DFT results

When Al<sub>3</sub>Ta<sub>2</sub> (space group C2/m) is calculated with r²SCAN, the mean distance from the Ta site to its 9 nearest neighbours is 2.803 Å.